Computed values

When a Mn dopant on an As site (site 3 of 4) in monoclinic zinc diarsenide (1 in 16) is calculated with DFT-r2SCAN, the net spin magnetic moment per cell is 4 μ_B and the largest atomic spin magnetic moment is 4.054 μ_B.
We ran r2SCAN50 on a Mg dopant on an In site (site 4 of 6) in In6GaPAs6 (Imm2, orthorhombic) (1 in 12) (remark: doubtful) and found that its net spin magnetic moment per cell is 0.000 μ_B and its largest atomic spin magnetic moment is 0.000 μ_B.
We ran GAM on a Mn dopant on an In site (site 1 of 2) in ε-indium monoselenide (1 in 16) and found that its net spin magnetic moment per cell is 4 μ_B and its largest atomic spin magnetic moment is 4.205 μ_B.
When a Si dopant on a P site (site 2 of 5) in In6P5As (Pm, monoclinic) (1 in 10) is calculated with TPSS (remark: doubtful), the net spin magnetic moment per cell is 0.252 μ_B and the largest atomic spin magnetic moment is 0.030 μ_B.
We ran DFT-r2SCAN on a Fe dopant on a Cr site in hollandite-type KCr4O8 (12.5% Fe) (remark: doubtful: the run may have ended in a false, metastable or unconverged electronic or spin state) and found that its net spin magnetic moment per cell is 20 μ_B and its largest atomic spin magnetic moment is 3.267 μ_B.
We ran mTASK on a neutral B vacancy (3-fold site) in K3B6O10Cl (R3m) (60-atom cell) and found that its net spin magnetic moment per cell is 1 μ_B and its largest atomic spin magnetic moment is 0.766 μ_B.
When a Mn dopant on an Ag site (site 1 of 2) in BeAg2SiSe4 (I-4, tetragonal) (25% Mn) is calculated with PBEsol+U+SOC (remark: doubtful: the moment doesn't fit the electron count, so bands are partly filled on this k-mesh), the net spin magnetic moment per cell is 4.125 μ_B, the largest atomic spin magnetic moment is 4.329 μ_B and the highest atom-resolved orbital moment m_L in absolute value is 0.033 μ_B.
We ran DFT (LDA) on a neutral K self-interstitial in K3CuC4N4 (R3c, rhombohedral) (48-atom cell) and found that its net spin magnetic moment per cell is 0.992 μ_B and its largest atomic spin magnetic moment is 0.040 μ_B.